DFT results

When a pair made of a N dopant on an O site and the Li interstitial in low quartz (SiO2) (q = +1, S = 1/2, approximately C1 symmetry) is calculated with r²SCAN on HSE06 geometries, the total net spin on lithium atoms is 0.00 electrons, the total net spin on nitrogen atoms is 0.85 electrons, the total net spin on oxygen atoms is 0.14 electrons and the total net spin on silicon atoms is 0.00 electrons.
When Li on Mg's site next to Li on Mg's site in MgO in Fm-3m (charge 0, spin 1, about D2h symmetry) is calculated with r²SCAN on HSE06 geometries (remark: HSE06, which gave the structure, may spread the hole too far), the total net spin on lithium atoms is -0.01 electrons, the total net spin on magnesium atoms is -0.04 electrons and the total net spin on oxygen atoms is 2.04 electrons.